When a Si vacancy decorated with 3 H atoms near the interface of SiO₂ on Si-strained Si₀.₇₅Ge₀.₂₅(001) (at a depth of 3.5 Å in the Si₀.₇₅Ge₀.₂₅ from interface 1) is calculated with HISS (remark: one site in one model; a nearby site is lower; a lower state of another sort isn't counted; includes a wider rearrangement of the stack; not checked against measurements), the E_bind(3 H) referenced to free atoms, positive for binding, q = 0 for both initial and final states is 9.53 eV, the E_bind(3 H) referenced to free atoms, positive for binding, q = -1 for both initial and final states is 9.33 eV, the binding energy relative to 3 free H atoms (positive if bound), Fermi level at the VBM of Si₀.₇₅Ge₀.₂₅ is 9.53 eV and the binding energy relative to 3 free H atoms (positive if bound), Fermi level at mid-gap of Si₀.₇₅Ge₀.₂₅ is 9.53 eV.